DFT results

| Compound | Case | Theory | Result |
|---|---|---|---|
| substitutional Ru on Al sites at the Σ3 (111)[1-10] STGB in CsCl-structured RuAl | solute coverage 1.62 atoms/nm² | DFT (r2SCAN) | min. Ru-Ru interatomic distance, d_min 2.64 angstrom; min. Ru-Al interatomic distance, d_min 3.13 angstrom; ruthenium solute charge by Bader partitioning -0.04 e; GB expansion along the plane normal, referenced to the clean GB 0.06 angstrom |
| (43-71) twin boundary in hexagonal close-packed ruthenium | - | DFT (r2SCAN) | min. Ru-Ru interatomic distance, d_min 2.32 angstrom |